First-principles data

Within TASK, barium strontium zinc arsenide (BaSrZnAs2) in Cmc2_1, no. 36 (on the lattice of BaSrZnP2) is found to have a calculated smallest direct gap of 1.561 eV.

cesium magnesium silver sulfide (CsMgAgS2) in Cmme, no. 67 (+3% biaxial strain in the (010) plane, other dimensions held) was studied in AM05, where its calculated smallest direct gap equals 2.514 eV.